{"compound": "rock-salt RbCl", "space_group": "Fm-3m", "method": "revPBE", "a [Å]": 6.881, "experiment": "a = 6.54 Å (rock salt, 298 K)"}